{"formula": "cristobalite-type boron arsenate", "xc": "r2SCAN", "electron band mass [m0]": 0.67}
{"formula": "NaTlO2", "sg": "R-3m", "xc": "r2SCAN", "electron band mass [m0]": 0.27}